uranium diantimonide (space group P4/nmm) by HSEsol => DOS within ~0.4 eV of E_F 0.312 states/eV per atom, maximum local spin moment 2.042 μB [observed: ordered moment = 1.9 μB (ZrSiS type, for U)]
ZrNb2Ba3O9 (space group P-3m1) by hybrid DFT (HSE06) => DOS within ~0.4 eV of E_F 0.199 states/eV per atom
Ni2Pt7 (space group P-31m), spins alternating (0001) planes by PBEsol+SOC => DOS within ~0.4 eV of E_F 1.517 states/eV per atom, maximum local spin moment 0.614 μB, max. abs. orbital moment on a single atom 0.106 μB, total energy minus that of the run with ferromagnetic starting moments 15.46 meV per Ni atom
La3Cu (space group Pnma), +1.5% biaxial strain in the (001) plane, other dimensions held by DFT (PBEsol) => DOS within ~0.4 eV of E_F 1.335 states/eV per atom, elastic strain energy 3.539 meV per atom, half-trace of the in-plane stress tensor (compression negative) 1.227 GPa
Zn3Mn2Zr (space group P4/mmm), -3% biaxial strain in the (001) plane by DFT (PBEsol) => DOS within ~0.4 eV of E_F 0.677 states/eV per atom, maximum local spin moment 3.203 μB, elastic strain energy 5.426 meV per atom, half-trace of the in-plane stress tensor (compression negative) -1.996 GPa
WVS4 (space group C2/m) by rVV10 => DOS within ~0.4 eV of E_F 0.526 states/eV per atom
In4Cu6AgAu (space group P3m1) by mBEEF => DOS within ~0.4 eV of E_F 0.224 states/eV per atom
MoHfCa3O7 (space group I4mm) by DFT (PBEsol) => DOS within ~0.4 eV of E_F 0.246 states/eV per atom
TcTlCsFCl5 (space group P4mm) by HISS (remark: doubtful: the cells may be in different spin or electronic states, so their differences needn't come from the stated change) => DOS within ~0.4 eV of E_F 0.300 states/eV per atom
MoMnAs2 (space group Pmn21), spins up-down-up-down by DFT (r2SCAN) => DOS within ~0.4 eV of E_F 0.560 states/eV per atom, maximum local spin moment 3.402 μB
Ca4As2ClI (space group R3m), R3m order with 10% unlike pairs by DFT-LDA => DOS within ~0.4 eV of E_F 0.530 states/eV per atom
B13C2 (space group R-3m) by BEEF-vdW => DOS within ~0.4 eV of E_F 0.228 states/eV per atom
C26H12Cl4GaSe14 (space group P21/m), on the lattice of C26H12Cl4GaS14 by r2SCAN+D3(BJ) => DOS within ~0.4 eV of E_F 0.050 states/eV per atom
InAl3Zn4La4 (space group Pm) by DFT-LDA => DOS within ~0.4 eV of E_F 0.617 states/eV per atom
In3Al2B2N7 (space group I4mm) by v2-sregTM => DOS within ~0.4 eV of E_F 0.146 states/eV per atom
RhV (space group Pmma), on the lattice of TaRh by DFT (PBEsol) => DOS within ~0.4 eV of E_F 1.366 states/eV per atom, shear modulus (VRH average) 51.16 GPa, Young's modulus E in the Hill approximation 133.6 GPa, ν (Hill average) 0.305, polycrystalline longitudinal sound velocity 4.690 km/s, transverse wave speed c_T in a polycrystalline solid 2.482 km/s
AlAg2O4 (space group I41/a) by DFT (PBEsol) (remark: doubtful: the average over energy may be far from the value at the Fermi level itself, and can even change the other way) => DOS within ~0.4 eV of E_F 0.492 states/eV per atom
CoIrAg14 (space group Cmmm) by DFT-LDA => DOS within ~0.4 eV of E_F 0.584 states/eV per atom, DOS spin polarization near E_F -41.03 %, maximum local spin moment 1.553 μB
PbCu2BeTe4 (space group P1) by hybrid DFT (HSE06) => DOS within ~0.4 eV of E_F 0.223 states/eV per atom
Ga2Co3Mn (space group P-3m1), at 6 GPa by optB88-vdW => DOS within ~0.4 eV of E_F 0.614 states/eV per atom, DOS spin polarization near E_F 41.95 %, maximum local spin moment 2.801 μB
Nb4O5 (space group P42/nmc), -1.2% biaxial strain in the (100) plane by DFT (PBEsol) => DOS within ~0.4 eV of E_F 0.291 states/eV per atom, elastic strain energy 4.589 meV per atom, half-trace of the in-plane stress tensor (compression negative) -5.156 GPa
Zn2V3MnO8 (space group R-3m) by DFT (PBEsol) => DOS within ~0.4 eV of E_F 0.603 states/eV per atom, DOS spin polarization near E_F 65.59 %, maximum local spin moment 3.762 μB
PdIrHf2Si2 (space group P21/c) by hybrid DFT (HSE06) => DOS within ~0.4 eV of E_F 0.321 states/eV per atom
Sn3Pd8 (space group C2/m), +1.5% uniaxial strain along [100] by WC (remark: doubtful: the average over energy may be far from the value at the Fermi level itself, and can even change the other way) => DOS within ~0.4 eV of E_F 0.446 states/eV per atom